DFT results

Ta-Ti-Ru compound TaTiRu$_2$ (P4/mmm, tetragonal), (110) face, 8.7 Å thick
functional: PW91
remark: doubtful: it includes the strain energy of another functional's geometry
surface energy per unit area: 2.14 J/m²

cesium iodide CsI (Fm$\bar{3}$m, cubic), (001) face, 11.7 Å thick
functional: PET-OMat-S (machine-learned potential)
surface energy per unit area: 0.06 J/m²